DFT results

Within transition-state theory on HSE06-D3(BJ)//r²SCAN+rVV10, bis(cyclopentadienyl)cobalt adsorbed on a full inhibitor layer of acetic acid (bound by AcOH + OH* → C2H3O2* + H2O; 0.7 per nm²) on methylated a-SiO₂ slab modeling SiOCH, bearing 2.8 Si-CH₃ groups and 1.4 OH groups per nm² (1.45 nm² supercell, gas pressure 10 Pa) (remark: not checked against measurements; one patch of a glass that a learned potential made; the slab may have a lower form; with estimated vibrations) is found to have a log10(θ) at adsorption-desorption equilibrium for the intact molecule, 250 °C, reactions ignored of -7.0.
Within r²SCAN ΔSCF, an O atom (of a hydroxyl; neighbours Zn at 2.03 Å (which has 5 O), In at 2.11 Å (6 O), Zn at 2.23 Å (6 O); H at 0.967 Å; 0.97 Å from the defect) at interstitial H (charge +1; as a hydroxyl; nearest metals Zn at 2.4 Å, In at 2.4 Å, Zn at 2.5 Å, Zn at 2.7 Å and Zn at 2.7 Å) in a-In–Ga–Zn–O with cation ratio In:Ga:Zn = 1:3:2 (remark: a learned potential made the glass; without the cell's charged background, about 0.2 eV higher per unit of positive charge) is found to have an O 1s chemical shift in binding energy, referenced to the average of all O sites in the defect-free film of 1.41 eV.
bcc Mo(100) with one adsorbed Al atom per cell (159 Å² surface cell) was studied in PBEsol + Boltzmann transport (remark: the same calculation in r2SCAN missed its lab check; the bare face reconstructs in this cell), where its surface diffuseness 1 − p (0 = fully specular) equals 0.723, its thickness-normalized surface resistivity contribution, Δρ·t per surface, thick film equals 8.86 μΩ cm nm, its diffuse scattering cross section per defect equals 16.1 Å² and its rise in ρd above the clean-surface value, normalised to one defect per nm² equals 1.98 μΩ cm nm.
atomic F adsorbed on bare GaSb(110) (coverage 0.63 per nm²) was studied in r²SCAN+rVV10 (remark: a self-trapped state could be lower; the gap nearly closes, so it's sensitive to the cell and method), where its shortest bond from adsorbate F to surface Ga equals 1.79 Å.
Within binary-encounter-Bethe (BEB) theory on Hartree-Fock orbitals with an ωB97M-V threshold, gaseous Nb(NtBu)H (name: (tert-butylimido)hydridoniobium) (remark: not checked against measurements; Hartree-Fock's electronic state may differ from DFT's) is found to have a maximum total EI cross section of 18.8 Å² and an electron energy at the peak of the ionisation cross section of 70 eV.
wurtzite AlN with Gd on 33.3% of the cation sites ((0001) film at -2% biaxial strain, one quasi-random Al32Gd16N48 cell, uniform polarization reversal through the layered hexagonal structure) was studied in r²SCAN+rVV10 (remark: this method missed its lab check; real films switch at far lower fields), where its forward-switching intrinsic Ec, from the steepest gradient of the energy–polarization path equals 42.9 MV/cm and its intrinsic switching field from the maximum slope of the energy path, backward equals 41.5 MV/cm.
Within DFT (r2SCAN), S substituting for Al at the coincidence interface of Al-terminated θ-CuAl2(001) with O-terminated α-quartz SiO2(0001) (substitutional on Al (1.0 Å from the interface plane, one solute per 1.08 nm²), 3:5 commensurate cells, misorientation 15°, SiO₂ strains 3.5% and -0.4%) (remark: not checked against measurements; an idealized interface, with no sites tried inside the SiO2; the partner has distorted; the solute relaxes over 1 Å off that site) is found to have a segregation energy relative to a substitutional site in bulk CuAl₂ (negative = favorable segregation) of -1.07 eV.
Within RPBE//PBE0-D3(BJ), the gas-phase reaction CoO → Co + O (remark: not checked against measurements) is found to have a reaction enthalpy at 298 K of 450.4 kJ/mol.
Within r²SCAN + T-matrix and Boltzmann transport, a substitutional Fe impurity at the Hf site in monoclinic HfO₂ (P2₁/c, No. 14) (defect conc. 1E20/cm3, q = -1, 5 unpaired e⁻, directional avg., excl. free-carrier scattering) (remark: this method missed its lab check on dopants that give free carriers; the defect's scattering is probably a little low; leaves out scattering by the defect's spin or reorientation; the host's anharmonic force constants fit less well than usual) is found to have a decrease in the lattice contribution to the thermal conductivity at 300 K of 11 % and an additional thermal resistivity at 300 K of 9.8 m K/kW.
the gas-phase reaction BF3 + NH3 → BF2(NH2) + HF was studied in transition-state theory on ωB97M(2)//PBE0-D3(BJ) (remark: not checked against measurements; the barrier from the reactants' complex may be much higher), where its log10(k′/s⁻¹), with k′ the pseudo-first-order rate constant at 100 Pa co-reactant and 200 °C equals -4.6, its log10(k′/s⁻¹), with k′ the pseudo-first-order rate constant at 100 Pa co-reactant and 300 °C equals -3.3 and its log10(k′/s⁻¹), with k′ the pseudo-first-order rate constant at 100 Pa co-reactant and 400 °C equals -2.3.
Within LAK with a full core hole on r²SCAN geometries, an O atom (neighbours In at 2.05 Å (which has 5 O), In at 2.09 Å (5 O), In at 2.17 Å (5 O); 2.78 Å from the defect) at an O vacancy (charge +2; the missing O was bonded to 4 In; nearest metals In at 2.1 Å, In at 2.2 Å, In at 2.9 Å, In at 3.0 Å and In at 3.9 Å) in amorphous In₂O₃ (a-In₂O₃) (remark: such values missed their lab check; a learned potential made the glass) is found to have an O K-edge XANES onset shift (same atom, with defect minus without) of -0.11 eV and a shift of the intensity-weighted mean energy of the O K-edge absorption vs. the same atom with the defect absent of 0.07 eV.
Within transition-state theory on rev-vdW-DF2//r²SCAN+rVV10, bis(ethylcyclopentadienyl)ruthenium adsorbed on H-terminated Ru(0001) with one H atom in every fcc hollow (1.01 nm² supercell, gas pressure 10 Pa) (remark: not checked against measurements; another reaction may be faster) is found to have a log10(θ) at adsorption-desorption equilibrium for the intact molecule, 250 °C, reactions ignored of -5.6.
wurtzite AlN with 16.7% Ca and 8.33% V on the cation sublattice (single-domain, fully relaxed Al₃₆Ca₈V₄N₄₈ supercell, one special quasi-random structure) was studied in DFT-LDA (remark: the same calculation in r2SCAN+rVV10 missed its lab check), where its piezoelectric coefficient d33 equals 10.9 pm/V, its piezoelectric coefficient d31 equals -4.3 pm/V, its piezoelectric coefficient d15 equals -5.3 pm/V and its substrate-clamped piezoelectric response d33,f along c equals 6.92 pm/V.
an overlayer of CH₃C on the Si-terminated hexagonal MoSi₂(101̄1) surface (1.07 nm² surface supercell) was studied in rev-vdW-DF2 (remark: not checked against measurements), where its mean formation energy per adsorbate at 0.9 per nm², against CH₄(g) and H₂(g) equals 1.63 eV, its mean formation energy per adsorbate at 2.8 per nm², against CH₄(g) and H₂(g) equals 1.66 eV, its mean formation energy per adsorbate at 3.7 per nm², against CH₄(g) and H₂(g) equals 1.72 eV, its mean formation energy per adsorbate at 5.6 per nm², against CH₄(g) and H₂(g) equals 1.79 eV and its mean formation energy per adsorbate at 6.6 per nm², against CH₄(g) and H₂(g) equals 1.86 eV.
Within ωB97M-V//ωB97X-D3(BJ), gaseous Ru(CO)(N2)⁺ (quartet, cation of: carbonyl(dinitrogen)ruthenium) is found to have an electronic energy of the S = 1/2 state relative to the S = 3/2 state of 0.20 eV.
An O atom (bonded to 3 Ga; 3.15 Å from the defect) at interstitial H (charge +1; as a hydroxyl; nearest metals Zn at 2.3 Å, Zn at 2.4 Å, Ga at 2.5 Å, Ga at 2.8 Å and In at 3.2 Å) in InGaZnO₄ quenched into the amorphous state at 270 K ps⁻¹ was studied in LAK on r²SCAN geometries (remark: such values missed their lab check; a learned potential made the glass), where its ¹⁷O quadrupole coupling C_Q (eQV_zz/h) equals 5.65 MHz.